First-principles data

r2SCAN gives Ga₅Pd₁₃ (C2/m) an electronic DOS at the Fermi energy of 0.24 per eV per atom. r2SCAN predicts that Y2MoMnSi2C (Cm) has an electronic DOS at the Fermi energy of 0.43 per eV per atom. r2SCAN+U predicts that V₄La₁₁O₂₆ (P1̄) has an electronic DOS at the Fermi energy of 0.22 per eV per atom. r2SCAN gives Sc2GaSn3 (I41/amd) an electronic DOS at the Fermi energy of 0.44 per eV per atom. r2SCAN gives BiSn₂Ag₂ (P4/mbm) an electronic DOS at the Fermi energy of 0.47 per eV per atom. r2SCAN gives Ga₆Rh₅Co (Immm) an electronic DOS at the Fermi energy of 0.34 per eV per atom. r2SCAN gives Sc2PdGa2 (C2/m) an electronic DOS at the Fermi energy of 0.53 per eV per atom. r2SCAN gives Li2Mg2Rh2InGa (P-4m2) an electronic DOS at the Fermi energy of 0.40 per eV per atom.